Calculated properties

At the r2SCAN+rVV10 level, SrMo6Se6 [P-3] shows a bulk modulus B_0 of 49 GPa.